First-principles data

Compound, Case, Functional, Remark, Result
"shorted BaTiO₃ FeCAP (P4mm phase, (001) orientation) with RuO₂-terminated SrRuO₃(001) on both sides", "13 cation planes thick, ending in BaO, cubic perovskite SrRuO3 strained to fit the film, abrupt single-domain model, planes counted from the interface that the polarization points away from", r2SCAN+rVV10, not checked against measurements, mean cation Bader charge in cation plane 1 1.57 e; mean cation Bader charge in cation plane 2 2.30 e; mean cation Bader charge in cation plane 3 1.56 e; mean cation Bader charge in cation plane 4 2.31 e; mean cation Bader charge in cation plane 5 1.56 e; mean cation Bader charge in cation plane 6 2.31 e
Mo(110) (clean surface), "reaction MoCl5 → MoCl4* + Cl* at a full inhibitor layer of HCOOH (bound by HCOOH → CHO2* + ½ H2; 7.2 per nm²), 1.54 nm² cell, gas at 10 Pa", transition-state theory on r2SCAN+rVV10, "not checked against measurements; each molecule is taken to wait as the bound ion; the adsorbed precursor is ionized, so this holds only at about one per cell; the inhibitors move aside, over an unknown barrier; with estimated vibrations", log10 of the prefactor of the reaction from the adsorbed state in s⁻¹ (400 °C) 12.0; log10 of the rate constant of the reaction from the adsorbed state in s⁻¹ (400 °C) -3.3